{"compound": "Y5Co2Cu", "space_group": "Fmmm", "system": "Cu_Co^{×}, relative to the pure elements, supercell of 32 atoms", "method": "HSE06 hybrid DFT", "remark": "doubtful: it includes the strain energy of another functional's geometry", "formation energy [eV]": -0.4}
{"compound": "Sn4S6SeTe", "space_group": "Cm", "system": "V_S^{×} (site 4 of 4), relative to the pure elements, supercell of 24 atoms", "method": "DFT-LDA", "remark": "doubtful: it includes the strain energy of another functional's geometry", "formation energy [eV]": 1.5}
{"compound": "Ti3WAl2C2", "space_group": "P3m1", "system": "V_C^{×} (next to 6 Ti), relative to the pure elements, supercell of 32 atoms", "method": "DFT (PBEsol)", "formation energy [eV]": 3.0}
{"compound": "Ti5InGa2", "space_group": "I4/mcm", "system": "V_In^{×}, relative to the pure elements, supercell of 32 atoms", "method": "r2SCAN meta-GGA", "formation energy [eV]": 2.7}
{"compound": "La2Ag3GaAl4", "space_group": "P-4m2", "system": "V_Al^{×} (site 3 of 3), relative to the pure elements, supercell of 30 atoms", "method": "r2SCAN meta-GGA", "formation energy [eV]": 1.5}
{"compound": "TiMoCN", "space_group": "P3", "system": "V_C^{×}, relative to the pure elements, supercell of 36 atoms", "method": "PET-OMAD-S (machine-learned potential)", "formation energy [eV]": -0.3}
{"compound": "YScIn2N4", "space_group": "Cmmm", "system": "V_Y^{×}, relative to the pure elements, supercell of 32 atoms", "method": "r2SCAN meta-GGA", "formation energy [eV]": 9.2}
{"compound": "CdSiAsP", "space_group": "I212121", "system": "As_P^{×}, relative to the pure elements, supercell of 32 atoms", "method": "r2SCAN meta-GGA", "formation energy [eV]": 0.2}
{"compound": "Mo4S2Se5Te", "space_group": "Pm", "system": "Se_S^{×} (site 2 of 2), relative to the pure elements, supercell of 24 atoms", "method": "PET-OMat-S+D3(BJ) (machine-learned potential)", "formation energy [eV]": 0.5}
{"compound": "TiNbZn4", "space_group": "F-43m", "system": "neutral Ti-on-Zn antisite, 24-atom cell, from the pure elements", "method": "HSE06 hybrid DFT", "remark": "doubtful: it includes the strain energy of another functional's geometry", "formation energy [eV]": 0.6}
{"compound": "Rh8Pd", "space_group": "I4/mmm", "system": "B_i^{×}, 27-site supercell, μ_Rh at the Rh-rich limit", "method": "r2SCAN+D3(BJ)", "formation energy [eV]": -0.1}
{"compound": "HgZn4STe4", "space_group": "Cm", "system": "V_Zn^{×} (next to 1 S), relative to the pure elements, supercell of 30 atoms", "method": "r2SCAN meta-GGA", "remark": "doubtful", "formation energy [eV]": 2.7}